Simulation summary

Crystal & Symmetry & Theory & Remark & Mixing enthalpy with respect to Cmmm Fe$_{5}$Ga$_{3}$ and Cmmm Fe$_{5}$Sn$_{3}$ [meV atom⁻¹] \\
\hline
Fe5GaSn2 & Cmmm & r2SCAN & doubtful: it includes the strain energy of another functional's geometry & 4.426 \\